Calculated properties

- MnCuAgTe₂ (Cc): a study of an altermagnet's splitting in HSE06 (with r2SCAN's k-mesh correction) (remark: from a coarse k-mesh) mean altermagnetic splitting in HSE06 0.065 eV
- CuP₂O₆ (cupric metaphosphate) (I4̄2d): a test of r2SCAN's magnetic order (no splitting calculated) mean altermagnetic splitting in HSE06 0.000 eV
- CrMnLi₂O₄ (C2/c): a study of an altermagnet's splitting in HSE06 (with r2SCAN's k-mesh correction) (remark: from a coarse k-mesh) mean altermagnetic splitting in HSE06 0.080 eV
- FeLiF₄ (I4₁md): a study of an altermagnet's splitting in HSE06 (with r2SCAN+rVV10's k-mesh correction) mean altermagnetic splitting in HSE06 0.060 eV
- OsYSr₂O₆ (P2₁/c): a study of an altermagnet's splitting in HSE06 (with r2SCAN's k-mesh correction) mean altermagnetic splitting in HSE06 0.013 eV
- ScMn₂LiSe₄ (P2₁/c): a study of an altermagnet's splitting in HSE06 (with r2SCAN+rVV10's k-mesh correction) mean altermagnetic splitting in HSE06 0.065 eV
- Cu₂V₂O₇ (copper divanadate) (Fdd2): a study of an altermagnet's splitting in HSE06 (with r2SCAN's k-mesh correction) (remark: from a coarse k-mesh) mean altermagnetic splitting in HSE06 0.015 eV
- NaTaF4 (P21/c): a study of an altermagnet's splitting in HSE06 (with r2SCAN+rVV10's k-mesh correction) mean altermagnetic splitting in HSE06 0.007 eV